First-principles data

compound & space group & functional & cell volume per atom [Å^3/atom] \\
\hline
NaLi2P & R3m & DFT (PBEsol) & 19 \\